Simulation summary

At the DD-PBE0 on HSE06 geometries level, a Zr-on-Si substitution paired with a Li interstitial (Zr_Si–Li_i) in α-quartz silicon dioxide in P3221, no. 154 (charge 0, spin 1/2, about C2 symmetry, nucleus: O with 2 Si at 1.62 Å, 3.51 Å from the atom with the most spin, mean of 2 alike) shows a ¹⁷O A_iso of -0.95 MHz, an anisotropic part b of the ¹⁷O hyperfine interaction (A∥ = a_iso + 2b) of -0.39 MHz, an electric quadrupole interaction constant eQV_zz/h of O-17 of -5.54 MHz and a net unpaired spin inside the atomic Voronoi polyhedron of 0.005 electrons.
According to DFT-HSE06, an Ir-on-Si substitution (Ir_Si) in β-silicon nitride (charge -1, spin 1, about Cs symmetry, nucleus: Si with 4 N at 1.66 to 1.76 Å, 2.98 Å from the atom with the most spin, mean of 2 alike) (remark: the ground state is unsure; the isotropic part lacks core polarization) has an eigenvalue of A(²⁹Si) closest to zero of -6.51 MHz, a ²⁹Si principal hyperfine coupling constant (intermediate in magnitude) of -8.40 MHz and a largest-magnitude principal value of the ²⁹Si hyperfine tensor of -8.54 MHz.
According to r²SCAN+rVV10, rearranged, initially bare β-Ga2O3(010) with 7.3 O/nm² each replaced by 2 F (cell area 1.37 nm²) (remark: a rebuilt layer, which a real surface needn't reach) has a N_broken (back bonds, per cell) of 10.
According to detailed balance with unit sticking on rev-vdW-DF2, C2H6 adsorbed on the (10-11) facet of Ni2Al3 with Al as the terminating layer (remark: this method missed its lab check on binding energies) has a log10 of the thermal desorption rate constant k_des in s⁻¹ at 200 °C of 11.6, a log10 of the thermal desorption rate constant k_des in s⁻¹ at 300 °C of 11.8 and a log10 of the thermal desorption rate constant k_des in s⁻¹ at 400 °C of 12.0.
According to DFT-r2SCAN, Ni at the coincidence boundary between Ru (0001) and TiN (001) (substitution at the most compressed Ru site, coverage one solute per 1.01 nm², 16 and 11 surface cells matched, relative rotation 4.3°, TiN strained 3.1% and -0.2%) (remark: not checked against measurements; an idealized interface, with no sites tried inside the TiN) has an energy change on moving the solute from a substitutional site in bulk Ru to the segregation site of -0.37 eV.
At the DFT-r2SCAN level, cubic tantalum metal in Im-3m, no. 229 (pure shear stress on the (123) plane in the [-1-11] direction) shows a ΔV/V0 at shear strain γ = 1.4% of 0.0 %, a ΔV/V0 at shear strain γ = 3.5% of 0.0 %, a ΔV/V0 at shear strain γ = 7% of 0.2 %, a ΔV/V0 at shear strain γ = 10.5% of 0.3 % and a ΔV/V0 at shear strain γ = 14% of 0.6 %.
At the DFT-r2SCAN level, a Ga atom (bonded to 4 O; to 5 O without the defect; 2.49 Å from the defect) at an O vacancy holding one H (charge +1; as H on metal; the missing O was bonded to 2 In and 2 Ga; nearest metals Ga at 1.9 Å, In at 2.1 Å, In at 2.3 Å, Ga at 2.5 Å and Ga at 3.7 Å) in amorphous In-Ga-O with In:Ga = 1:2 (remark: such values missed their lab check; a learned potential made the glass; the structure isn't a minimum in HSE06) shows a ⁷¹Ga NMR quadrupolar coupling parameter C_Q of 24.3 MHz and a quadrupolar asymmetry parameter ηQ of 0.16.
According to DFT (LDA), w-Al0.75Sc0.25N:(Si,C) with Si substituting 8.33% of cations and C substituting 8.33% of anions (zero external stress, single Al32Sc12Si4C4N44 SQS cell, concerted ferroelectric switching via layered hexagonal geometry) (remark: the same calculation in r2SCAN+rVV10 missed its lab check; real films switch at far lower fields) has an intrinsic coercive field for forward switching, from the steepest slope of the energy path of 14.4 MV/cm and an intrinsic coercive field for backward switching, from the steepest slope of the energy path of 13.5 MV/cm.
At the RPBE on rescaled rev-vdW-DF2 geometries level, TiN(100) with Sn in place of one Ti atom 0.2 Å below the surface (Sn moves off-site on relaxation) (remark: the same calculation in rev-vdW-DF2 missed its lab check on pure metals) shows a Sn-for-Ti substitution energy vs. α-Sn(s) and Ti(s) of 3.25 eV and an E_seg (vs. equivalent site 4.2 Å deep, negative when this site is preferred) of -3.56 eV.
At the DFT-r2SCAN level, an Ag-on-Ti substitution (Ag_Ti) in antiferrodistortive strontium titanium oxide (N↑ − N↓ equivalent to 2 μB at q = -1 and 1 μB at q = -2) (remark: depends on the cell's size; may include a distortion of the host itself; this method missed its lab check) shows an ε(-/2-) − Ev of 1.19 eV and an Ec − ε(-/2-) of 1.12 eV.
According to r²SCAN ΔSCF on r²SCAN+rVV10 geometries, a surface Hf atom (bonded to 5 O and N, and to O of the adsorbate; 1.2 Å below the adsorbate-free surface's top heavy atom) beside reacted CoCp(CO)2 (turned into C7H7CoNO2 (with NH2 from the slab, on Hf)) on aminated m-HfO2(001) with 3.8 bridging NH2/nm² and 3.8 bridging OH/nm² (adsorbed at a surface density of 0.95 × 10¹⁴ per cm²) (remark: its lab check passed, but had no case like this; the surface is metastable, as it has a lower form; its calibration, in a metal, may not carry over; other products may be lower; less sure, as electrons probably drifted into a level that the hole pulls down; less sure for a transition metal in a compound) has a binding energy Eb of the hafnium 4f7/2 level with respect to the vacuum level of the surface without adsorbates (calibrated to one measured line) of 20.66 eV.
At the HSE06 on r²SCAN geometries level, an H on metal at an O vacancy holding two H (charge 0) in a-InGaZnO (In:Ga:Zn = 3:1:1) (remark: such values missed their lab check, which had only other elements; a learned potential made the glass; some sites aren't minima in HSE06; some sites include a lasting rearrangement of the glass) shows a magnitude of the ²H NQCC C_Q, 16-site average of 0.067 MHz, a minimum magnitude of the ²H quadrupolar coupling constant C_Q over 16 sites of 0.050 MHz, a ²H quadrupole coupling e²qQ/h (C_Q), largest magnitude among 16 sites of 0.088 MHz, a 1σ variation over 16 sites in the unsigned ²H NMR quadrupolar coupling C_Q of 0.011 MHz, a magnitude of the ²H quadrupole coupling constant C_Q (e²qQ/h), mean of 3 sites bonded to 1 In and 1 Ga of 0.078 MHz and a magnitude of the ²H quadrupole coupling constant C_Q (e²qQ/h), mean of 6 sites bonded to 1 In and 1 Zn of 0.064 MHz.